Compound; Symmetry; Functional; Remark; Result
Sn2Pd7Ba3; No. 166; DFT-r2SCAN; -; density of states at the Fermi energy including spin-orbit interaction 0.39 per eV per atom
PtScLa; No. 129; DFT-r2SCAN; metallic, and in good metals electrons carry most of the heat; "bulk modulus divided by modulus of rigidity 6.07; longitudinal acoustic velocity 3.39 km/s; shear wave velocity 1.25 km/s; average sound velocity 1.41 km/s; Debye temperature 144 K; minimal lattice thermal conductivity (k_min) 0.38 W m-1 K-1"
V3S2; No. 139; r2SCAN+rVV10; -; largest sphere-integrated spin magnetic moment 1.29 Bohr magnetons
UInCl5; No. 15; r2SCAN+U shifted to the HSE06 gap; -; "photon energy hν at the 1 per micron onset of direct absorption 3.28 eV; computed absorption threshold measured from the band-gap energy 0.34 eV; photon energy hν at the 10 per micron onset of direct absorption 3.70 eV; direct absorption coefficient at 589 nm 0.00 per μm; limiting efficiency of a 0.5-micrometre-thick solar cell based on the direct absorption spectrum 2.9 %"
VNi6Pt2; C2/m; DFT-r2SCAN; -; "bare plasma frequency ω_pl 3.73 eV; rms band velocity at the Fermi level 2.66 ×10⁵ m/s; figure of merit ρ_0λ 10.9 ×10⁻¹⁶ Ω m²; minimum unscreened plasma frequency 3.32 eV; max. plasma freq. 4.03 eV; electrical resistivity times electron mean free path (ρ·λ) for transport along the best axis 9.63 ×10⁻¹⁶ Ω m²"
PBr3; Pnma; r2SCAN+rVV10; -; average electron effective mass 1.60 m_e
CoNi4Ir2; C2/m; DFT-r2SCAN; -; electronic density of states at the Fermi level N(E_F) 0.87 per eV per atom
SnNiMn; No. 216; DFT-r2SCAN; -; "stiffness matrix element C11 162 GPa; stiffness matrix element C12 71.5 GPa; stiffness matrix element C44 43.6 GPa"
SrNi4In; F-43m; DFT-r2SCAN; -; "Ni 3d orbital occupancy per atom 8.9; normalized first moment of the occupied Ni 3d projected density of states about E_F -1.54 eV; In 5s orbital occupancy per atom 1.4; normalized first moment of the occupied In 5s projected density of states about E_F -5.86 eV; In 5p orbital occupancy per atom 2.4; normalized first moment of the occupied In 5p projected density of states about E_F -3.10 eV"
MgTi4Ni5; P4/mmm; DFT-r2SCAN; -; "nearest-neighbour Ti–Ni distance 2.47 angstrom; nearest-neighbour Mg–Ni distance 2.78 angstrom"
TaRbF6; No. 148; DFT-r2SCAN; -; cohesion energy calculated with SO coupling 5.21 eV/atom
Pd2MnMg; No. 139; DFT-r2SCAN; -; "average QTAIM atomic volume of Mg 5.3 Å3; average QTAIM atomic volume of Mn 12.4 Å3; average QTAIM atomic volume of Pd 21.6 Å3"
beta-CuB4O7; -; DFT-r2SCAN; -; heat of formation -2.25 eV/atom
In5Co2Zr4; No. 10; DFT-r2SCAN; -; net magnetization 0.00 μB/atom
HfAg3Y3Se8; No. 166; r2SCAN+rVV10; -; "average QTAIM atomic volume of Ag 19.4 Å3; average QTAIM atomic volume of Y 15.1 Å3; average QTAIM atomic volume of Hf 13.4 Å3; average QTAIM atomic volume of Se 31.8 Å3"
GaInBa2Se5; No. 36; DFT-HSE06; -; "computed minimum direct band gap 1.98 eV; computed E_g^SOC 1.88 eV"
C2H10F7N2Ta; No. 15; DFT-HSE06; -; computed E_g 7.64 eV
CuIBr; No. 14; r2SCAN+U+rVV10; -; "bare plasma frequency ω_pl 2.99 eV; rms band velocity at the Fermi level 3.95 ×10⁵ m/s; figure of merit ρ_0λ 27.6 ×10⁻¹⁶ Ω m²; minimum unscreened plasma frequency 0.58 eV; max. plasma freq. 4.87 eV; electrical resistivity times electron mean free path (ρ·λ) for transport along the best axis 12.7 ×10⁻¹⁶ Ω m²"
Ni9Ta2Mg; No. 123; DFT-r2SCAN; -; "nearest-neighbour Ta–Ni distance 2.49 angstrom; minimum Ni–Ni interatomic distance 2.54 angstrom; nearest-neighbour Mg–Ni distance 2.57 angstrom"
Co2CaSi2N; No. 139; DFT-r2SCAN; -; m(Co) 0.29 Bohr magnetons
C7H8AuBrN2; No. 2; r2SCAN+rVV10; -; "average QTAIM atomic volume of N 10.5 Å3; average QTAIM atomic volume of H 5.8 Å3; average QTAIM atomic volume of Au 29.7 Å3; average QTAIM atomic volume of C 10.6 Å3; average QTAIM atomic volume of Br 36.6 Å3"
Ca2Ta2VO8; C2/c; r2SCAN+U; -; "d ln μ/d ln V of the magnetic moment μ 0.24; bulk modulus under hydrostatic loading 123 GPa"
Bi4Ti; No. 72; r2SCAN+rVV10; -; "spectral width of the hyperbolic regime 0.00 eV; mean ε2 over 800–2500 nm (interband only, no Drude term) 50"
Ag2SbTe3; No. 71; r2SCAN+rVV10; -; "mean Bader charge on silver atoms 0.20 e; mean Bader charge on antimony atoms 0.54 e; mean Bader charge on tellurium atoms -0.32 e"